Computed values

* wurtzite AlN (space group P63mc), Sb on N's site, charge +2, spin 1, about Cs symmetry, nucleus: Al with 3 N at 1.83 to 1.86 Å and 1 Sb at 2.48 Å, 2.48 Å from the atom with the most spin, mean of 2 alike: PBEsol on HSE06 geometries (remark: the isotropic part lacks core polarization) ²⁷Al Fermi contact coupling A_iso 4.25 MHz, ²⁷Al anisotropic hyperfine constant b (A∥ = a + 2b) 5.20 MHz
* alpha-Al2O3 (space group No. 167), Nb_Al center, charge 0, spin 1, about C3 symmetry, nucleus: Al with 6 O at 1.84 to 1.98 Å, 3.57 Å from the atom with the most spin, mean of 3 alike: PBEsol on HSE06 geometries (remark: the isotropic part lacks core polarization) ²⁷Al Fermi contact coupling A_iso 10.6 MHz, ²⁷Al anisotropic hyperfine constant b (A∥ = a + 2b) 0.72 MHz